First-principles data

Formula	Symmetry	Case	Theory	Remark	Result
tetragonal Ti4TaRu5	P4/mmm	(110) slab, 8.7 Å thick film	HSE06	-	work function 4.65 eV
orthorhombic Rh6Zn5B	Immm	(001) slab, 6.1 Å thick film	PBEsol	-	density of states within about 0.2 eV of the Fermi level 1.008 states/eV per atom
tetragonal Mg2SeTe	P4/mmm	Sb_Se, with 6.25% antimony	r2SCAN+D4	-	net spin moment of the cell 1 μB; largest spin moment on one atom 0.376 μB
orthorhombic Ga3Al5P8	Amm2	neutral V_P (site 6 of 6), 32-atom supercell, referenced to the pure elements	PBEsol	-	formation energy 4.04 eV
MoNi5	Cmmm	Pd substituting for Ni (site 3 of 3), 1 in 30	HSE06	-	substitution energy -0.17 eV
tetragonal Sr2Rh3PtGa4	P-4m2	Sn_Ga (site 2 of 3), 1/16 substitution	PET-MAD-S 1.6 (machine-learned potential)	-	substitution energy 0.26 eV
trigonal Co4PdNi	P3m1	(11-20) slab, 5.1 Å thick film	HSE06	-	calculated band gap 0.00 eV
tetragonal Mg4AgGa5	P4/mmm	-	PBEsol	-	bulk modulus 54 GPa
Fe2Pd8Au	-	(001) film, about 12 Å thick (on the ordered crystal's own axes)	r2SCAN	-	density of states within about 0.2 eV of the Fermi level 0.594 states/eV per atom; spin polarisation near the Fermi level -50.21 %; largest spin moment on one atom 3.623 μB
rhombohedral RbZn4P3	R-3m	Te_P (4-fold site), 1/12 substitution	MS-PBEl	doubtful: it includes the strain energy of another functional's geometry	substitution energy 0.08 eV
tetragonal Na2TlPO4	I-42m	-	HSE06	-	volume 14.8 Å³/atom
tetragonal Hg2GePbP4	I-4	-	rVV10	-	volume 25.9 Å³/atom
LuVO3 perovskite	-	(100) slab, 11.1 Å thick film	HSEsol	doubtful: this k-mesh is coarse for a metal	ionization energy 4.90 eV
Rb2KTa2NbO9	P3m1	-	HSE06	-	elastic constant C11 238.4 GPa; elastic constant C12 84.33 GPa; elastic constant C13 46.58 GPa; elastic constant C33 241.3 GPa; elastic constant C44 25.56 GPa; highest zone-centre vibration of the computed cell 888.1 cm⁻¹
1T-tantalum disulphide	-	vanadium-for-Ta substitution, 1/9 substitution	PET-OMat-S (machine-learned potential)	doubtful: it includes the strain energy of another functional's geometry	substitution energy 0.26 eV
Ba3Pt7Ga2	C2/m	Al substituting for Pt (6-fold site), 1 in 21	HISS	-	density of states within about 0.4 eV of the Fermi level 0.285 states/eV per atom